Calculated properties

1. delta′-Al₃Li [Pm3̄m], at the r2SCAN equilibrium geometry: LAK average Fermi velocity 13.2 ×10⁵ m/s
2. Ti in place of one Si atom in the top plane of the Si-terminated hexagonal MoSi2(10-11) surface: RPBE on rescaled rev-vdW-DF2 geometries (remark: the same calculation in rev-vdW-DF2 missed its lab check on pure metals) Ti_Si defect formation energy with chemical potentials from solid Ti and solid Si 0.00 eV, segregation energy E_seg with respect to the same type of site at a depth of 4.5 Å (negative if this site is favoured) -0.58 eV
3. non-crystalline In–Ga–Zn oxide with [In]:[Ga]:[Zn] = 3:1:2, O atom (bonded to 1 In, 1 Ga and 1 Zn; 2.00 Å from the defect) at interstitial H (charge -1; as a hydroxyl; nearest metals Zn at 2.5 Å, Ga at 2.9 Å, In at 2.9 Å, Ga at 2.9 Å and In at 3.0 Å): r2SCAN (remark: such values missed their lab check; a learned potential made the glass; it may ionize in a larger cell; metals trap two of the electrons, and in HSE06 such forms are almost never as stable as charge +1) ¹⁷O quadrupole coupling C_Q (eQV_zz/h) -4.38 MHz, EFG tensor asymmetry 0.86
4. WF* dissociation to W* and F* on the W(110) surface: RPBE//rev-vdW-DF2 activation energy from the adsorbed reactant 1.13 eV
5. amorphous In-Ga-Zn oxide (In:Ga:Zn = 1:3:6), O atom (bonded to 2 In, 1 Ga and 1 Zn; 3.26 Å from the defect) at an O vacancy (charge +2; the missing O was bonded to 1 In, 2 Ga and 1 Zn; nearest metals Zn at 2.3 Å, In at 2.6 Å, Ga at 2.8 Å, Ga at 2.9 Å and Ga at 3.1 Å): r2SCAN (remark: such values missed their lab check; a learned potential made the glass; the sign means little, as η is near 1) ¹⁷O quadrupole coupling C_Q (eQV_zz/h) -3.36 MHz, EFG tensor asymmetry 0.94
6. non-crystalline In–Ga–Zn oxide with [In]:[Ga]:[Zn] = 2:1:2, O atom (bonded to 2 In, 1 Ga and 1 Zn; 2.96 Å from the defect) at interstitial H (charge -1; as a hydroxyl; nearest metals Ga at 2.3 Å, In at 2.4 Å, Zn at 2.7 Å, In at 2.7 Å and Zn at 2.8 Å): r2SCAN (remark: such values missed their lab check; a learned potential made the glass; it may ionize in a larger cell; metals trap two of the electrons, and in HSE06 such forms are almost never as stable as charge +1) ¹⁷O quadrupole coupling C_Q (eQV_zz/h) -1.74 MHz, EFG tensor asymmetry 0.68
7. rhodium silicide (Rh₂Si) [Pnma], nitrogen displaced off-center from the silicon lattice site: r2SCAN + defect scattering theory (remark: not checked against measurements) direction-averaged residual resistivity per atomic percent in the dilute limit 53.6 μΩ cm per at.%, dilute-limit defect resistivity per at.% for current along a 59.6 μΩ cm per at.%, b-axis residual resistivity per atomic percent in the dilute limit 58.4 μΩ cm per at.%, dilute-limit defect resistivity per at.% for current along c 42.7 μΩ cm per at.%
8. gaseous IrO2I2, name: diiododioxoiridium: PBE0-D3(BJ)//ωB97X-D3(BJ) (remark: not checked against measurements; probably a little low, as the bonds to iodine come out too short) vertical electron affinity 2.97 eV, E(neutral) − E(anion) at the anion's equilibrium geometry 4.41 eV
9. non-crystalline In–Ga–Zn oxide with [In]:[Ga]:[Zn] = 4:1:1, O atom (bonded to 4 In; 2.88 Å from the defect) at an O vacancy holding one H (charge +1; as H on metal; the missing O was bonded to 3 In and 1 Zn; nearest metals Zn at 1.9 Å, In at 2.1 Å, In at 2.2 Å, In at 2.4 Å and In at 3.6 Å): HSE06 on r2SCAN geometries (remark: such values missed their lab check; a learned potential made the glass) ¹⁷O quadrupole coupling C_Q (eQV_zz/h) 1.39 MHz
10. β-Si3N4 [P63/m], As on N's site, charge -3, spin 1/2, on the N site with 3 Si at a mean 1.74 Å, about C1 symmetry, nucleus: As with 2 Si at 2.28 to 2.33 Å, part of the defect and with the most spin: DD-PBE0 on HSE06 geometries (remark: this charge is never the stable one) C_Q(⁷⁵As) -94.3 MHz, N↑ − N↓ in the atom's Voronoi cell 0.245 electrons
11. Au interstitial in a-WN, relaxed from the largest voids, site-averaged: r2SCAN (remark: not checked against measurements; a learned potential made the glass; the glass settled further at some sites) formation energy with μ_Au = E(bulk Au) 1.21 eV
12. gas-phase reaction GeF4 → GeF3 + F: ωB97M-V//PBE0-D3(BJ) DH_298 (bond dissociation enthalpy) 507.8 kJ mol⁻¹, reaction Gibbs energy, Δ_rG, at T = 298 K and p = 1 bar 461 kJ mol⁻¹, reaction Gibbs energy, Δ_rG, at T = 500 K and p = 1 bar 430 kJ mol⁻¹, reaction Gibbs energy, Δ_rG, at T = 700 K and p = 1 bar 398 kJ mol⁻¹